DFT results

Task: estimate the MACE-MPA-0 (machine-learned potential) result for PdNi<sub>3</sub>B<sub>2</sub> in #42 (+2% axial strain along [100] at fixed cross-section).
Answer: total energy per atom referenced to zero strain 4.035 meV/atom and uniaxial stress (tension positive) 6.583 GPa

Q: What does r2SCAN give for Sr<sub>2</sub>IrPt<sub>3</sub>Tl<sub>4</sub> in #115?
A: The formation enthalpy is -0.3 eV atom⁻¹.

Task: estimate the HISS+SOC result for MgTaIr2 in P4/mmm.
Answer: volume 15 Å3/atom

Task: estimate the r2SCAN result for Pb<sub>3</sub>Be<sub>3</sub>S<sub>2</sub>Se<sub>4</sub> in #8.
Answer: formation enthalpy -0.6 eV atom⁻¹